Computed values

Formula & System & Functional & Remark & Result \\
\hline
thermal-mode ALD of CoSi$_{2}$, step 1 Co(CO)$_{3}$(NO), step 2 SiH$_{2}$I$_{2}$, on the Si-terminated CoSi$_{2}$(111) growth surface & doses: 10 Pa for 2 s then 100 Pa for 10 s, with 5 s purges & a mean-field microkinetic model on r2SCAN+rVV10//rev-vdW-DF2 (worse than guessing on published processes) & this model missed its lab check; the model has no sink for the precursor's carbon, so any that stays limits growth; saturation is unsure, as dense layers rebuild the surface; no growth of CoSi2, with solid Si3N4 favoured; that may be false, as this functional puts deposition too far uphill & net Co growth per cycle at 300 °C 0.00 atoms/nm²; net Si growth per cycle at 300 °C 0.019 atoms/nm² \\
thermal ALD of Co on Co(0001) from Co(CO)3(NO), then O2, then NH3 & doses: 10 Pa for 2 s then 100 Pa for 10 s then 100 Pa for 10 s, with 5 s purges & a mean-field microkinetic model on optB88-vdW//rev-vdW-DF2 (worse than guessing on published processes) & this model missed its lab check; the model has no sink for the precursor's carbon, so any that stays limits growth; self-limited growth & net Co growth per cycle at 100 °C 13 atoms/nm² \\